Calculations on MoCo2 [Cmcm] (at 20 GPa) with DFT-HSE06 yield a lowest Γ-point phonon frequency excluding acoustic modes (imaginary reported as negative) of 133.3 1/cm. With DFT-r2SCAN, we obtain for SbNO [Cc] a lowest Γ-point phonon frequency excluding acoustic modes (imaginary reported as negative) of 132.8 1/cm, a mean high-frequency relative permittivity of 3.904 and a polarization-averaged long-wavelength refractive index of 1.976. With rVV10, we obtain for orthorhombic Br3F [Cmc21] (P = 4 GPa) a lowest Γ-point phonon frequency excluding acoustic modes (imaginary reported as negative) of 12.61 1/cm. With DFT-PBEsol, we obtain for L12 MnNi3 (+2% axial strain in the [110] direction) a lowest Γ-point phonon frequency excluding acoustic modes (imaginary reported as negative) of 210.4 1/cm. Calculations on tetragonal Mg2ScSn [P4/mmm] (P = 2 GPa) with BEEF-vdW yield a lowest Γ-point phonon frequency excluding acoustic modes (imaginary reported as negative) of 147.1 1/cm. Calculations on rhombohedral VMo2CrO6 [R3] (P = 4 GPa) with DFT-r2SCAN yield a lowest Γ-point phonon frequency excluding acoustic modes (imaginary reported as negative) of 172.3 1/cm. Calculations on trigonal Sn2SiC [P3m1] (uniaxial strain ∥ [0001]: +2%, transverse dimensions constant) with DFT-r2SCAN yield a lowest Γ-point phonon frequency excluding acoustic modes (imaginary reported as negative) of 64.24 1/cm. With PET-MAD-S 1.6 (machine-learned potential), we obtain for NiP [Cmcm] (on the lattice of MoP) a lowest Γ-point phonon frequency excluding acoustic modes (imaginary reported as negative) of -183.0 1/cm. With DFT-PBEsol, we obtain for tetragonal SrCa3Cu2 [P4mm] a lowest Γ-point phonon frequency excluding acoustic modes (imaginary reported as negative) of 44.41 1/cm, a phonon contribution to the basal-plane electrical resistivity at room temperature of 19.26 μΩ cm, a phonon-limited resistivity along the c axis at room temperature of 17.28 μΩ cm, a total EPC strength λ of 0.276 and a conduction-electron mean free path at room temperature of 8.947 nm. Calculations on cubic BaY2O4 [Fd-3m] with r2SCAN+D3(BJ)-ATM yield a lowest Γ-point phonon frequency excluding acoustic modes (imaginary reported as negative) of 110.2 1/cm, a mean high-frequency relative permittivity of 3.656, a polarization-averaged long-wavelength refractive index of 1.912 and a birefringence (n_e − n_o) of 0.000. With SevenNet-l3i5 (machine-learned potential), we obtain for cubic RuGaGe [F-43m] a lowest Γ-point phonon frequency excluding acoustic modes (imaginary reported as negative) of 113.7 1/cm. Calculations on tetragonal BaMnGe [P4/nmm] (P = 2 GPa) with DFT-PBEsol yield a lowest Γ-point phonon frequency excluding acoustic modes (imaginary reported as negative) of 63.12 1/cm. With DFT-r2SCAN, we obtain for tetragonal Pt2CoAl3 [P4/mmm] (+0.75% axial strain in the [110] direction) a lowest Γ-point phonon frequency excluding acoustic modes (imaginary reported as negative) of 51.29 1/cm. Calculations on tetragonal Cd4SnTe5 [I4/mmm] with MACE-MPA-0 (machine-learned potential) yield a lowest Γ-point phonon frequency excluding acoustic modes (imaginary reported as negative) of 23.43 1/cm. Calculations on rhombohedral EuOH [R-3m] with DFT-PBEsol yield a lowest Γ-point phonon frequency excluding acoustic modes (imaginary reported as negative) of 99.57 1/cm. Calculations on Cd3Hg2S3Se2 [R3m] with PET-OMat-S (machine-learned potential) yield a lowest Γ-point phonon frequency excluding acoustic modes (imaginary reported as negative) of 19.72 1/cm, an average κ_L at room temperature of 1.641 W/(m·K), a κ_ph(300 K) perpendicular to the c axis of 1.887 W/(m·K), a κ_L along the c axis at room temperature of 1.149 W/(m·K) and a κ_l,avg (300 K, no isotope scattering) of 1.659 W/(m·K).